Q: What does DFT (PBEsol) give for B11 TiAg in P4/nmm (+1.5% biaxial strain in the (001) plane)?
A: The resistivity ρ at 300 K is 9.7 μΩ cm.

Task: estimate the DFT (r2SCAN) result for NaO$_{4}$Re in I4$_{1}$/a.
Answer: calculated band gap 3.94 eV

Q: What does DFT (PBEsol) give for AlB2-type YB2 in P6/mmm (at 12 GPa)?
A: The density of electronic states g(E) within roughly 0.2 eV on either side of the Fermi level is 0.350 states/eV per atom, the Fermi velocity averaged over the Fermi surface is 5.716 10⁵ m/s, the Hill-averaged shear modulus G$_{H}$ is 183.8 GPa, the Hill-averaged Young's modulus is 429.0 GPa, the C11 is 445.6 GPa and the C12 is 65.09 GPa.

Task: estimate the PET-OMAD-S+D3(BJ) (machine-learned potential) result for magnesium germanium nitride (MgGeN$_{2}$) in I$\bar{4}$2d.
Answer: frequency of the lowest Γ-point optical mode (negative values denote imaginary frequencies) 246.5 cm^-1, direction-averaged lattice contribution to the thermal conductivity at 300 K 61.52 W/(m·K), κ$_{L}$ (⊥ c, 300 K) 60.02 W/(m·K), κ$_{L}$,c(300 K) 64.52 W/(m·K) and average κ$_{L}$ at 300 K (isotopically pure) 68.24 W/(m·K)

Task: estimate the RPBE+D3 result for AuAl2 in Fm-3m (on the lattice of AuIn2).
Answer: density of electronic states g(E) within roughly 0.2 eV on either side of the Fermi level 0.421 states/eV per atom and Fermi velocity averaged over the Fermi surface 9.427 10⁵ m/s

Q: What does DFT (r2SCAN) give for omega-titanium?
A: The frequency of the lowest Γ-point optical mode (negative values denote imaginary frequencies) is 153.7 cm^-1, the phonon-limited in-plane resistivity ρ$_{ab}$ at 300 K is 58.25 μΩ cm, the 300 K lattice-scattering resistivity along c is 54.92 μΩ cm, the EPC constant λ is 0.367 and the average distance an electron travels between collisions at 300 K is 3.809 nm.
Experimentally, Ti (P63/mmc) has an electron–phonon coupling constant of 0.38 (by McMillan's formula, from Tc and Debye temperature, mu* = 0.13). Experimentally, Ti (hcp (α), P63/mmc) has a resistivity of 46.9 μΩ cm (single crystal, in the basal plane, 300 K). Experimentally, Ti (hexagonal, P63/mmc) has a resistivity of 48 μΩ cm (single crystal, along c, 298 K).

Task: estimate the SevenNet-0 (machine-learned potential) result for CuTaW$_{2}$ in P4mm (remark: without LO-TO splitting).
Answer: highest-frequency Γ mode without LO–TO splitting 174 cm^-1

Task: estimate the DFT (PBEsol) result for Ti$_{2}$RuCu in P4mm.
Answer: Debye temperature derived from elastic moduli 421.0 K

Task: estimate the DFT (r2SCAN) result for Ru$_{2}$RhNi in P3m1.
Answer: frequency of the lowest Γ-point optical mode (negative values denote imaginary frequencies) 116.0 cm^-1

Task: estimate the optB88-vdW result for MgAgAs-type ScAuSn (at 1.5 GPa).
Answer: calculated smallest valence-to-conduction band gap at the same k-point 1.362 eV

Q: What does HSE06@PBE give for A-type lanthana (+2.4% biaxial strain in the (0001) plane)?
A: The calculated band gap is 5.44 eV.
Experimentally, unstrained La2O3 (P-3m1) has a band gap of 5.5 eV.

Task: estimate the DFT (PBE) result for Nb in Im-3m (-2% uniaxial strain along [110]).
Answer: density of electronic states g(E) within roughly 0.2 eV on either side of the Fermi level 1.529 states/eV per atom and Fermi velocity averaged over the Fermi surface 5.510 10⁵ m/s